Simulation summary

a-SiO₂ with an OH site density of 4.1 sites/nm², pentakis(dimethylamido)tantalum adsorbed on a full inhibitor layer of bis(dimethylamino)dimethylsilane (bound by SiMe2(NMe2)2 + H* → SiC4H12N* + C2H7N; 2.1 per nm²), 1.45 nm² cell / transition-state theory on ωB97M-V//r²SCAN+rVV10 (remark: not checked against measurements; one patch of a glass that a learned potential made; the slab has a lower form; with estimated vibrations) / Arrhenius activation energy Ea,des for desorption of the intact molecule, T = 250 °C 0.80 eV / log10 of the first-order rate constant for molecular desorption in s⁻¹ at 150 °C 10.1 / log10 of the first-order rate constant for molecular desorption in s⁻¹ at 250 °C 11.9